compound	space group	method	enthalpy of formation [eV atom⁻¹]
Cl9 Cs3 Pu2 Sr1	P3̄m1, no. 164	r2SCAN+rVV10	-2.41
K1 Li1 Se2 Sn1	C2/m, no. 12	r2SCAN+rVV10	-1.02
Ga2 La1 Ni4 Sc1	P6̄m2, no. 187	DFT-r2SCAN	-0.51
Ga4 Rh5 Sc1	P4/mmm, no. 123	DFT-r2SCAN	-0.80
Mn1 O6 Pa1 Pb1	C2, no. 5	DFT-r2SCAN	-2.32
Sc8Sn	I4/mmm	DFT-r2SCAN	-0.16
C₁₁H₁₇NO₄	Cc, no. 9	r2SCAN+rVV10	-0.31
F8 H2 Na2 Sn1	C2/m, no. 12	DFT-r2SCAN	-2.55